crystal  case  method  remark  per-cell infrared absorption intensity summed over x and y in the surface plane [km/mol]
α-cristobalite SiO2(101) slab bearing 4.9 single silanols (≡Si-OH) per square nanometer of surface  band of the torsion of OH bonded to Si (one mode per cell) at the reacting site before the step Hf-O-H* + SiCl4 → Hf-O-SiCl3* + HCl (earlier: HfCl4 binds at O-H and loses Cl as HCl, then H2O replaces the grafted group's Cl with OH, releasing HCl (three times)), A_cell = 1.6 nm²  PBEsol  not checked against measurements; rough, from few k-points  77